{"formula": "Ba2MgAu", "sg": "P4/mmm", "xc": "r2SCAN+SOC", "remark": "doubtful", "⟨v_F⟩ [10⁵ m/s]": 3.696}
{"formula": "SnGa2Ca", "sg": "Pnma", "xc": "PBEsol", "K_0 [GPa]": 44}
{"formula": "Li2CaBr4", "sg": "C2/m", "case": "(110) surface, 16.2 Å film", "xc": "LDA", "CBM depth below vacuum [eV]": 2.99}
{"formula": "Li6AsSb", "sg": "P-6m2", "xc": "mBEEF", "m_e* [m_0]": 0.31}
{"formula": "W8Nb2Ta", "sg": "C2/m", "xc": "LDA", "density of states N(E) averaged over approximately E_F ± 0.4 eV [states/eV per atom]": 0.441}
{"formula": "Rh2Ge", "case": "(100) slab, roughly 11 Å in thickness, outermost Rh sites occupied by Co", "xc": "r2SCAN", "remark": "doubtful", "work function φ [eV]": 4.35}
{"formula": "Pb7Se5Te2", "sg": "C2/m", "case": "point defect Bi_Pb (site 1 of 4), 1/21 substitution", "xc": "r2SCAN", "ΔE_sub [eV]": 1.33}
{"formula": "CaTi2WO8", "sg": "C2/m", "case": "(110) surface, 14.1 Å film", "xc": "LDA", "CBM depth below vacuum [eV]": 5.83}